First-principles data

Task: estimate the GGA-PBEsol result for Co<sub>3</sub>PdMn<sub>2</sub> (No. 156) (sheared by +2.25% between the [0001] and [11-20] axes).
Answer: magnetization M 0.9 Bohr magnetons per atom

Q: What does r²SCAN give for MnInFeO<sub>4</sub> (No. 74)?
A: The magnetization M is 0.0 Bohr magnetons per atom.

Q: What does LAK give for Mn3Sn (P63/mmc) (+1% biaxial strain in the (0001) plane)?
A: The magnetization M is 2.4 Bohr magnetons per atom.

Task: estimate the mBJ result for ilmenite-type MnSnO3 (R-3) (-1.5% biaxial strain in the (0001) plane).
Answer: magnetization M 0.0 Bohr magnetons per atom